Computed values

With PBE0-D3(BJ), we obtain for gaseous Ta(NEt)I3 a dipole moment μ of 2.00 D, a highest occupied molecular orbital (HOMO) energy of -7.43 eV, a computed HOMO-LUMO separation of 4.87 eV, a ZPE of 191.6 kJ mol⁻¹, a S°_298 of 482 J/(mol K) and a strongest IR band position (harmonic) of 1378 cm⁻¹. Calculations on the etch step (*Si)SiH2F → *SiF + SiH2(g) (SiH2 leaving) on Si(111) with a full layer of H, one on each top Si atom (1.15 nm² slab cell) with r2SCAN+rVV10 (remark: a structure isn't fully relaxed) yield an equilibrium length of the newly formed Si-F bond in the optimized product structure of 1.62 Å. With rev-vdW-DF2//r2SCAN+rVV10, we obtain for the reaction tBuCOOH → C5H9O* + O* + H* (in which further bonds part too; tBuCOOH = pivalic acid) on bare molybdenum(110) (in-plane cell area 1.12 nm²) (remark: r2SCAN+rVV10 missed its lab check on barriers) an activation barrier from the adsorbed state of 0.45 eV and a ΔE‡ relative to the separated reactants of -1.42 eV. With DD-PBE0 on r2SCAN geometries, we obtain for an extra Co atom in borosilicate glass with four B to 15 Si (mean over cells' lowest sites) (remark: not checked against measurements; the glass is a bond-switching model; this method may prefer other sites) a donor level (0/+) above Ev of 7.20 eV and an acceptor level (-/0) above Ev of 7.79 eV. With r2SCAN on HSE06 geometries, we obtain for a zinc vacancy neighboring indium incorporated on the zinc sublattice in wurtzite zinc oxide (P63mc, hexagonal) (charge 0, spin 1/2, about C1 symmetry, nucleus: O with 3 Zn at 2.00 to 2.01 Å, with the most spin) (remark: in a test radical the isotropic part was over 25% off the all-electron value) a ¹⁷O A_iso of -67.9 MHz and a ¹⁷O dipolar hyperfine coupling T (A∥ = a_iso + 2T) of -81.9 MHz. Calculations on an O atom (bonded to 2 Ga and 1 Zn; 3.04 Å from the defect) at an O vacancy (charge 0; the missing O was bonded to 1 In, 1 Ga and 1 Zn; nearest metals Ga at 1.5 Å, In at 1.9 Å, Zn at 2.2 Å, Ga at 3.3 Å and Ga at 3.4 Å) in InGaZnO4 (amorphous, low density, 4.75 g/cm³) with r2SCAN (remark: such values missed their lab check; a learned potential made the glass) yield an oxygen-17 quadrupolar coupling C_Q of 5.44 MHz and an electric field gradient asymmetry parameter of 0.77. With rev-vdW-DF2//r2SCAN+rVV10, we obtain for the reaction O-H* + HfCp2Cl2 → O-Hf(C5H5)Cl2* + CpH (HfCp2Cl2 = dichlorobis(cyclopentadienyl)hafnium) at a full inhibitor layer of butanethiol (bound by BuSH + OH* → C4H9S* + H2O; 3.3 per nm²), less one molecule per cell, on amorphous HfO2 with 6.7 OH/nm² (in-plane cell area 1.19 nm²) (remark: not checked against measurements; from a constrained structure, not a true saddle; one patch of a glass that a learned potential made) a ΔE‡ relative to the separated reactants of 0.46 eV, an activation barrier from the adsorbed state of 1.23 eV and a change in transition-state energy on inhibition, inhibited minus uninhibited, most favourable site on each surface of 0.88 eV. Calculations on the surface reaction AlH3Cl(ads) + RuCl3(ads) → RuHCl3(ads) + AlH2Cl(ads) on Ru(0001) with rev-vdW-DF2 (remark: this method puts whole depositions too far uphill) yield an energy change of the surface reaction, each species adsorbed on its own of -0.19 eV. Calculations on the gas-phase reaction AlH2(MeCp) → AlH2 + MeCp with r2SCAN-D4//PBE0-D3(BJ) (remark: not checked against measurements) yield a reaction enthalpy ΔrH at T = 298 K of 317.5 kJ mol⁻¹. With optB88-vdW//rev-vdW-DF2, we obtain for adsorbed layer of F atoms on Al/Rh-terminated RhAl(110) (slab cell with a surface area of 1.01 nm²) (remark: not checked against measurements) a mean formation energy per adsorbate at 1.0 per nm², against F2(g) of -3.64 eV, a mean formation energy per adsorbate at 4.0 per nm², against F2(g) of -3.71 eV, a mean formation energy per adsorbate at 5.9 per nm², against F2(g) of -3.69 eV and a mean formation energy per adsorbate at 7.9 per nm², against F2(g) of -3.66 eV. Calculations on C on N's site next to P on Si's site in β-Si3N4 (P63/m) (charge 0, on the N site with 3 Si at 1.73 to 1.74 Å, atom: P with 1 C at 1.66 Å and 3 N at 1.69 Å, part of the defect) with r2SCAN yield a net Bader charge on P in the ground state of 3.27 e. Calculations on the etch step H(g) → H (on its neighbour Ge), with none of the surface's bonds parted (the first reaction of H• near the Ge-Ge back bond of (*Ge)3GeCl) on Ge(111) with a full layer of Cl, one on each top Ge atom (1.25 nm² slab cell) with HSE06-D3(BJ)//r2SCAN+rVV10 with a ωB97M-V cluster correction (remark: r2SCAN+rVV10 missed its lab check on barriers; a lower path may exist; another bond may react more easily; semilocal DFT tends to lower or remove radicals' barriers; the saddle may be that of another motion) yield an activation energy from the adsorbed state of 0.21 eV, a saddle-point energy relative to the separated reactants of 0.21 eV and a max_(i<j) (Ej − Ei) along the reaction path of 0.21 eV.